First-principles data

HSE06 run on monoclinic Sc8Ir2CuAu3In2 (space group Pm) finished: calculated band gap = 0.00 eV
v2-sregTM run on tetragonal SrCa2Zn2 (space group P4/mbm) finished: electronic density of states near the Fermi level (within about 0.4 eV) = 0.792 states/eV per atom
r²SCAN run on tetragonal LaMn2BSi2 (space group P4/mmm), Ga atom occupying a Si lattice site, 1 in every 8 substituted finished: lattice parameter a = 3.997 angstrom, cell parameter along the c axis = 5.552 angstrom, ⟨dNN⟩ (dopant site, 6-fold coordination) = 2.601 angstrom, ΔV_atom/V_atom = 1.085 %
HSE06 run on ScZrP2 (space group P4/mmm), (110) surface, 5.2 Å film finished: electronic density of states near the Fermi level (within about 0.2 eV) = 0.275 states/eV per atom